* ordered Cd₀.₈₇₅Hg₀.₁₂₅S₀.₅Se₀.₅ (space group P1), neutral missing S atom (site 2 of 4), 32-atom cell, from the pure elements: PBEsol defect formation energy 2.14 eV